DFT results

Within GGA-PBE, ReMoO6 [P4mm] is found to have a ΔEf of -1.79 eV/atom.
Within GGA-PBEsol, BiSc2InN4 [P4/mmm] is found to have a unit-cell edge length a of 4.676 Å, a c of 4.722 Å, a ρ of 7.555 g/cm3, an average nearest-neighbor distance of 2.338 Å, a shortest Sc–neighbor distance in the first coordination shell of 2.338 Å and a longest center-to-vertex distance in the Sc coordination polyhedron of 2.361 Å.
Sr4MoVO8 [Cmmm] was studied in PBE+U, where its unit-cell edge length a equals 5.596 Å, its b equals 12.78 Å and its c equals 5.587 Å.
Within GGA-PBE, HfSnSe4 [P-3m1] is found to have a calculated smallest valence-to-conduction band gap at the same k-point of 0.947 eV.
HgIn [R-3m] (+2.4% biaxial strain in the (0001) plane, other dimensions held) was studied in PET-OMAD-S (machine-learned potential), where its lowest zone-center optical phonon frequency (negative if imaginary) equals 63.12 1/cm.
InB5N2Sb4 [P3m1] was studied in r²SCAN, where its electronic DOS in a window of about ±0.4 eV centered on the Fermi energy equals 0.123 states/eV per atom.
Within PET-OMat-S (machine-learned potential), Fe9CoPtPd [Pm] (+1.6% uniaxial deformation along [001]) is found to have a volume of 12.6 Å³/atom.
Ge5Si2C [P3m1] was studied in GGA-PBEsol, where its volume equals 19.4 Å³/atom.